{"compound": "SiC", "space_group": "P63mc", "system": "Mg on Si's site at the threading edge (a-type) dislocation, 4H polytype, Burgers vector 1/3⟨11-20⟩, line along [0001], glide plane (1-100), lowest core structure found, one defect per 10.1 Å of line", "method": "HSE06 on r2SCAN geometries", "remark": "the same calculation in r2SCAN missed its lab check in Si; may not be converged with the cell's size; a better reconstructed core would probably bind less", "defect–dislocation interaction energy, attraction counted as positive, Fermi energy 0.97 eV above the valence band edge [eV]": 4.63, "defect–dislocation interaction energy, attraction counted as positive, Fermi energy 1.89 eV above the valence band edge [eV]": 2.98}